The (110) surface of Cs2AgYCl6 (Fm-3m) (against: InP) was studied in HSE06, as a correction to r²SCAN+rVV10 (remark: about 1.4 eV less on a face of like energy), where its IP_HSE06 equals 7.54 eV and its HSE06 electron affinity equals 2.13 eV.
A (100) slab of PdIn14Ge6S28 (P-1) was studied in DFT-r2SCAN, where its surface formation energy equals 0.3 J/m2.
RhZnAl2 (Fm-3m) was studied in DFT-r2SCAN, where its formation energy per atom equals -0.5 eV atom⁻¹.
Within DFT-r2SCAN, NaAg3Ge2O6 (P1) is found to have a formation energy per atom of -1.2 eV atom⁻¹.
Within DFT-r2SCAN, LiAgAl2TiSi3O12 (P2_1) is found to have a volume per atom of 11 Å3/atom.
Within DD-RSH-CAM with spin-orbit coupling, ordered Mg0.75Zn0.25Te (P-43m) is found to have a theoretical E_g^dir − E_g (DD-RSH-CAM) of 0.00 eV.
Within DFT-r2SCAN, a neutral S vacancy in BaLaCuS3 (Pnma) is found to have a total magnetic moment difference (cell with one vacancy minus perfect cell) of 0.00 μ_B.
Within DFT-r2SCAN, BaSnF6 (R-3) is found to have a rigidity modulus of 26 GPa and a Young modulus of 65 GPa.
The (01-12) surface of LaY2B6 (R-3m) was studied in DFT-r2SCAN, where its surface formation energy equals 1.4 J/m2.
A (110) slab of Cs12HfSiTe2F16 (Cmmm) was studied in r²SCAN+rVV10 (remark: the crystal distorts in a learned potential), where its electron affinity χ from a semilocal functional equals -0.28 eV and its ionization potential (semilocal DFT) equals 2.75 eV.
Within DFT-r2SCAN, Fe2O3 (C2/m) is found to have a largest local moment of 3.73 μ_B, a net magnetization of 0.00 T and a lowest energy among non-FM spin configurations, referenced to FM of -417 meV per magnetic atom. Experiment gives Fe2O3 (α, corundum, R-3c) an ordered moment of 5 μB (for Fe, approximate, neutron diffraction). Experiment gives Fe2O3 (γ) a saturation magnetisation of 0.524 T (298 K).
Ba4V2O8Te (I-42d) was studied in DFT-r2SCAN, where its volume per atom equals 22 Å3/atom.
Within DFT-r2SCAN, Sc2HfAl2C4 (R-3m) is found to have a bulk modulus K of 180 GPa.
sulvanite Cu3NbS4 (P-43m) was studied in DFT-HSE06, where its theoretical E_g (direct) equals 3.11 eV.
Within r²SCAN, averaged at 300 K, over all directions, Na2MgSiSe4 (C2) is found to have an avg. m_h* of 2.22 m0.
The (210) surface of PaCo2Al (Fm-3m) was studied in DFT-r2SCAN (remark: perhaps lowered by a distortion), where its surface formation energy equals 1.5 J/m2.